Computed values

Formula & Case & Method & Remark & d(Y–O) between the attacked and leaving atoms [angstrom] & Y–O distance (attacked atom to the molecule's O) [angstrom] & d(O_molecule–H_transferred) [angstrom] & Separation between the departing oxygen and the hydrogen being transferred [angstrom] \\
\hline
amorphous Y2O3 & reaction Y-O + H2O → Y-OH + H-O of one molecule with one Y-O bond, at one 2.27 Å bond picked for a low product and as typical, with the attacked Y bonded to 7 O, and the leaving O to 4 Y at angles of 93°, 123° and 133° to the bond, with the molecule beside it, before it reacts & r2SCAN+rVV10 & a learned potential made the glass; other bonds change too & 2.30 & 2.40 & 1.06 & 2.53 \\
a-Y2Si2O7 & reaction Y-O + H2O → Y-OH + H-O of one molecule with one Y-O bond, at one 2.26 Å bond picked for a low product, with the attacked Y bonded to 8 O, and the leaving O to 1 Si and 2 Y at angles of 98° and 141° to the bond, in the product & r2SCAN+rVV10 & a learned potential made the glass; other bonds change too; the attacked bond doesn't fully break & 2.49 & 2.18 & 3.35 & 1.00 \\